First-principles data

ZrNi4Be8 [I4/mmm] was studied in PBE, from the Fermi surface, where its ⟨ω_p⟩ equals 4.76 eV.
Within PBE, from the Fermi surface, Th6Pd5Au3 [R3] is found to have a ⟨ω_p⟩ of 1.90 eV.
Within r²SCAN, from the Fermi surface, Ru2VGa [I4/mmm] is found to have a ⟨ω_p⟩ of 1.15 eV.
NiBi2Se [R-3m] was studied in PBEsol, from the Fermi surface, where its ⟨ω_p⟩ equals 3.35 eV.
Within r²SCAN, from the Fermi surface, LaRu [Pnma] is found to have a ⟨ω_p⟩ of 1.64 eV.
Hg₂₄Pb₁₇Se₁₁ [Cm, monoclinic] was studied in r²SCAN, from the Fermi surface, where its ⟨ω_p⟩ equals 3.25 eV.
Within r²SCAN, from the Fermi surface, La₂C₂I [C2/c, monoclinic] is found to have a ⟨ω_p⟩ of 2.65 eV.
Within PBE, from the Fermi surface, YZn₁₂ [I4/mmm, tetragonal] is found to have a ⟨ω_p⟩ of 5.62 eV.
Within PBEsol, from the Fermi surface, CsRh₃PbS₂ [R3̄m, rhombohedral] is found to have a ⟨ω_p⟩ of 1.74 eV.
TiW₂NiB₃ [Cmcm, orthorhombic] was studied in r²SCAN+rVV10, from the Fermi surface, where its ⟨ω_p⟩ equals 3.79 eV.
Within r²SCAN, from the Fermi surface, ScIrSn [Pnma, orthorhombic] is found to have a ⟨ω_p⟩ of 0.95 eV.
Mn₂Pd₄As [I4/mmm, tetragonal] was studied in r²SCAN, from the Fermi surface, where its ⟨ω_p⟩ equals 3.30 eV.
CaC2-type YC₂ was studied in r²SCAN+rVV10, from the Fermi surface, where its ⟨ω_p⟩ equals 6.84 eV.
Ca6Tl5F2 [I4/mmm] was studied in PBE, from the Fermi surface, where its ⟨ω_p⟩ equals 4.75 eV.
Within PBE, from the Fermi surface, Ir₄PtBe₇ [P4/mmm, tetragonal] is found to have a ⟨ω_p⟩ of 6.28 eV.
Within r²SCAN, from the Fermi surface, LaRuP [Pnma, orthorhombic] is found to have a ⟨ω_p⟩ of 2.18 eV.